DFT results

r2SCAN+D3(BJ)-ATM gives monoclinic Ge1 Mg2 O8 Sn2 (C2) (remark: doubtful: it includes the strain energy of another functional's geometry) a mixing energy relative to Mg2Ge3O8 and Mg2Sn3O8 in the C2/m structure of 18.45 meV atom⁻¹.
PBEsol+D3(BJ) gives Mg2SnGe2O8 (C2/m) (remark: doubtful: it includes the strain energy of another functional's geometry) a mixing energy relative to Mg2Ge3O8 and Mg2Sn3O8 in the C2/m structure of 16.50 meV atom⁻¹.